Formula	Space group	Case	Method	Frequency below which phonons contribute 50% of κL in 100 nm grains [cm⁻¹]	Frequency below which phonons contribute 90% of κL in 100 nm grains [cm⁻¹]
GaTaO₄ (gallium tantalate)	C2/m, no. 12	for T = 300 K	DFT-r2SCAN	89	300
NaSrP	P6̄2m, no. 189	for T = 300 K	r2SCAN+rVV10	67	174
KPtIO₆	P312, no. 149	for T = 600 K	DFT-r2SCAN	77	223
SrMnTeO₆	P312, no. 149	for T = 300 K	r2SCAN+U	90	304
K₂ReH₉ (potassium nonahydridorhenate)	P6̄2m, no. 189	for T = 300 K	DFT-r2SCAN	36	68
IrSb₃S₆	P2₁/m, no. 11	for T = 600 K	r2SCAN+rVV10	57	119
Ca₂BiH	P4/nmm, no. 129	for T = 300 K	DFT-r2SCAN	61	204
BaSi₂As₂	P4₂mc, no. 105	for T = 300 K	r2SCAN+rVV10	48	177